Within PBEsol, Ga₂NAs (space group No. 160) (at p = 12 GPa) is found to have a cell volume per atom of 15.0 Å³/atom.
Mg₂NBr (space group No. 160) was studied in PET-OMat-S (machine-learned potential) (remark: doubtful: the cell is unstable against strain in DFT), where its C11 equals 174.7 GPa, its C12 equals 44.73 GPa, its C13 equals 7.45 GPa, its C33 equals 140.5 GPa and its C44 equals -58.46 GPa.
Within r2SCAN, Zr₂HfN₃ (space group No. 71) is found to have a theoretical density of 9.368 g/cm^3, a mean nearest-neighbour distance of 2.263 angstrom, an a of 3.228 angstrom, a lattice constant b of 4.562 angstrom, a unit-cell parameter c of 9.701 angstrom and an avg. NN distance at the Hf site (6 neighbors) of 2.257 angstrom.
Within PBEsol, CsCl-type potassium hydride (-1.2% biaxial strain parallel to (001)) is found to have a calculated bandgap of 2.03 eV.
ordered ZnGe₀.₅Si₀.₅N₂ (space group No. 6) was studied in r2SCAN, where its calculated bandgap equals 1.00 eV.
Within HSE06, LaYBi (space group No. 129) is found to have a calculated bandgap of 0.00 eV.
Hf2N2S (space group P63/mmc) was studied in PBEsol, where its isotropically averaged refractive index n(λ → ∞) equals 2.979.
ordered TlAuSe₀.₅Te₀.₂₅S₀.₂₅ (space group No. 44) was studied in HISS, where its cell volume per atom equals 30.4 Å³/atom.